r2SCAN predicts that YMgCo$_{2}$Ni$_{2}$ (space group Imm2, No. 44) has a largest atomic moment of 1.63 μB, a magnetisation of 0.46 T, a size of the spin polarisation at Fermi level of 13 % and a lead of parallel spins over the best other order of 35 meV per magnetic atom. HSE06 gives Cu2BeGeS4 (space group I-4) a calculated band gap of 2.35 eV. r2SCAN gives MnCu$_{4}$In (space group P6$_{3}$mc, No. 186) a net moment of 0.71 μB/atom. r2SCAN gives Ba$_{2}$TiO$_{4}$ (space group P2$_{1}$/c, No. 14) a net moment of 0.00 μB/atom.